Simulation summary

cubic In2O3, In-site Ir, charge +2, spin 1, on the In site with 6 O at a mean 2.18 Å, about Ci symmetry, nucleus: Ir with 6 O at 1.90 to 2.02 Å, part of the defect and with the most spin by r²SCAN on HSE06 geometries (remark: transition-metal guests' couplings missed their lab check; the orbital term is left out, and may be large; the isotropic part lacks core polarization; in a test radical the isotropic part was over 25% off the all-electron value) → anisotropic ¹⁹³Ir hyperfine constant b (A∥ = a + 2b) 8.73 MHz
β-Si3N4 [P63/m], interstitial Ir atom, charge +1, spin 1, about S6 symmetry, nucleus: Ir with 6 N at 2.46 Å and 6 Si at 2.81 Å, part of the defect and with the most spin by DD-PBE0 on HSE06 geometries (remark: transition-metal guests' couplings missed their lab check; the orbital term is left out, and may be large; the isotropic part lacks core polarization) → anisotropic ¹⁹³Ir hyperfine constant b (A∥ = a + 2b) -7.53 MHz